Simulation summary

Task: estimate the rev-vdW-DF2 result for atomic O adsorbed on Ru/Si-terminated CsCl-type RuSi(110) precovered with 14.4 Si per nm² (surface cell area 0.97 nm²).
Answer: shortest bond from adsorbate O to surface Si 1.68 Å

Q: What does rev-vdW-DF2 give for atomic O adsorbed on Si-terminated NiSi2(111) precovered with 15.6 Si per nm² (1.15 nm² cell)?
A: The shortest bond from adsorbate O to surface Si is 1.65 Å.